LAK on r2SCAN geometries run on a-InGaZnO₄, O atom (bonded to 2 Ga and 1 Zn; 2.75 Å from the defect) at interstitial H (charge -1; as a hydroxyl; nearest metals Ga at 2.5 Å, Ga at 2.5 Å, Zn at 2.6 Å, Zn at 3.0 Å and In at 3.3 Å) (remark: such values missed their lab check; a learned potential made the glass; it may ionize in a larger cell; metals trap two of the electrons, and in HSE06 such forms are almost never as stable as charge +1; includes a lasting rearrangement of the glass) finished: ¹⁷O QCC (C_Q) = 5.54 MHz
r2SCAN run on In-Ga-Zn oxide (amorphous, 3:1:2 metal atomic ratio), O atom (bonded to 2 In and 2 Zn at 2.05 to 2.16 Å), defect-free, quenched sample 7 (remark: such values missed their lab check; a learned potential made the glass) finished: ¹⁷O QCC (C_Q) = -3.02 MHz, η_Q = 0.66
LAK on r2SCAN geometries run on In-Ga-Zn oxide (amorphous, 1:2:1 metal atomic ratio), O atom (bonded to 2 Ga and 1 Zn; to 3 Ga and 1 Zn without the defect; 2.66 Å from the defect) at an O vacancy holding two H (charge 0; as two H on metals; the missing O was bonded to 1 In, 2 Ga and 1 Zn; nearest metals Ga at 1.8 Å, Ga at 2.1 Å, In at 2.1 Å, Zn at 2.6 Å and Zn at 3.6 Å) (remark: such values missed their lab check; a learned potential made the glass) finished: ¹⁷O QCC (C_Q) = -4.49 MHz
HSE06 on r2SCAN geometries run on In-Ga-Zn oxide (amorphous, 1:1:2 metal atomic ratio), O atom (bonded to 1 In, 1 Ga and 2 Zn; to 1 In, 1 Ga and 1 Zn without the defect; 2.67 Å from the defect) at interstitial H (charge +1; as a hydroxyl; nearest metals Zn at 2.2 Å, Zn at 2.4 Å, Zn at 2.5 Å, Ga at 2.5 Å and In at 2.7 Å) (remark: such values missed their lab check; a learned potential made the glass) finished: ¹⁷O QCC (C_Q) = 3.49 MHz
r2SCAN run on amorphous indium-zinc oxide (1:1 In:Zn), O atom (bonded to 4 In; 2.75 Å from the defect) at interstitial H (charge -1; as H on metal; nearest metals In at 1.8 Å, Zn at 1.9 Å, In at 2.5 Å, In at 2.8 Å and Zn at 2.8 Å) (remark: such values missed their lab check; a learned potential made the glass; usually not the lowest form at this charge) finished: ¹⁷O QCC (C_Q) = -2.24 MHz, η_Q = 0.41
r2SCAN run on In-Ga-Zn oxide (amorphous, 1:3:2 metal atomic ratio), O atom (bonded to 1 Ga and 2 Zn; 2.69 Å from the defect) at interstitial H (charge -1; as a hydroxyl; nearest metals Ga at 2.3 Å, Zn at 2.5 Å, Ga at 2.8 Å, Zn at 2.8 Å and Ga at 2.9 Å) (remark: such values missed their lab check; a learned potential made the glass; metals trap two of the electrons, and in HSE06 such forms are almost never as stable as charge +1) finished: ¹⁷O QCC (C_Q) = 5.83 MHz, η_Q = 0.52
LAK on r2SCAN geometries run on In-Ga-Zn oxide (amorphous, 2:1:2 metal atomic ratio), O atom (bonded to 2 In and 1 Ga; 2.79 Å from the defect) at an O vacancy (charge +2; the missing O was bonded to 1 In and 3 Zn; nearest metals Zn at 1.8 Å, Zn at 2.7 Å, In at 3.1 Å, Zn at 3.5 Å and Ga at 3.6 Å) (remark: such values missed their lab check; a learned potential made the glass; includes a lasting rearrangement of the glass) finished: ¹⁷O QCC (C_Q) = 4.47 MHz
r2SCAN run on amorphous Ga-Zn oxide (Ga:Zn = 1:2), O atom (bonded to 4 Zn at 1.94 to 2.06 Å), defect-free, quenched sample 2 (remark: such values missed their lab check; a learned potential made the glass) finished: ¹⁷O QCC (C_Q) = -2.30 MHz, η_Q = 0.52
r2SCAN run on amorphous indium-gallium oxide (3:1 In:Ga), O atom (bonded to 3 In and 1 Ga at 1.93 to 2.30 Å), defect-free, quenched sample 1 (remark: such values missed their lab check; a learned potential made the glass) finished: ¹⁷O QCC (C_Q) = 2.58 MHz, η_Q = 0.49
HSE06 on r2SCAN geometries run on amorphous In-Ga-Zn oxide (In:Ga:Zn = 4:1:1), O atom (bonded to 4 In; 2.88 Å from the defect) at interstitial H (charge -1; as H on metal; nearest metals In at 1.9 Å, In at 2.1 Å, In at 2.9 Å, In at 3.0 Å and Zn at 3.4 Å) (remark: such values missed their lab check; a learned potential made the glass; usually not the lowest form at this charge) finished: ¹⁷O QCC (C_Q) = -2.57 MHz
HSE06 on r2SCAN geometries run on amorphous indium-zinc oxide (1:3 In:Zn), O atom (bonded to 1 In and 3 Zn; 2.71 Å from the defect) at interstitial H (charge -1; as H on metal; nearest metals Zn at 1.6 Å, Zn at 1.7 Å, In at 2.7 Å, Zn at 2.7 Å and In at 2.8 Å) (remark: such values missed their lab check; a learned potential made the glass; usually not the lowest form at this charge) finished: ¹⁷O QCC (C_Q) = 2.56 MHz
r2SCAN with semicore states run on amorphous In-Ga-Zn oxide (In:Ga:Zn = 10:1:1), O atom (bonded to 4 In at 2.11 to 2.31 Å), defect-free, quenched sample 1 (remark: such values missed their lab check; a learned potential made the glass) finished: ¹⁷O QCC (C_Q) = 1.82 MHz
HSE06 on r2SCAN geometries run on amorphous In-Ga-Zn oxide (In:Ga:Zn = 1:1:4), O atom (bonded to 1 In, 2 Ga and 1 Zn; 3.71 Å from the defect) at interstitial H (charge +1; as a hydroxyl; nearest metals Zn at 2.3 Å, Ga at 2.5 Å, Zn at 2.5 Å, In at 2.6 Å and Zn at 2.9 Å) (remark: such values missed their lab check; a learned potential made the glass; includes a lasting rearrangement of the glass) finished: ¹⁷O QCC (C_Q) = 1.59 MHz
LAK on r2SCAN geometries run on amorphous gallium-zinc oxide (2:1 Ga:Zn), O atom (bonded to 2 Ga and 1 Zn at 1.81 to 1.93 Å), defect-free, quenched sample 2 (remark: such values missed their lab check; a learned potential made the glass) finished: ¹⁷O QCC (C_Q) = 5.41 MHz
r2SCAN run on In-Ga-Zn oxide (amorphous, 1:3:6 metal atomic ratio), O atom (bonded to 1 In, 1 Ga and 1 Zn; 3.67 Å from the defect) at an O vacancy (charge 0; the missing O was bonded to 1 In, 1 Ga and 1 Zn; nearest metals Ga at 1.7 Å, In at 1.8 Å, Zn at 2.5 Å, Zn at 3.3 Å and Zn at 3.5 Å) (remark: such values missed their lab check; a learned potential made the glass) finished: ¹⁷O QCC (C_Q) = 5.04 MHz, η_Q = 0.40
HSE06 on r2SCAN geometries run on amorphous indium-gallium oxide (2:1 In:Ga), O atom (bonded to 3 In and 1 Ga; 3.74 Å from the defect) at an O vacancy (charge 0; the missing O was bonded to 1 In and 2 Ga; nearest metals Ga at 2.0 Å, In at 2.1 Å, Ga at 2.3 Å, In at 2.4 Å and In at 3.2 Å) (remark: such values missed their lab check; a learned potential made the glass) finished: ¹⁷O QCC (C_Q) = -1.78 MHz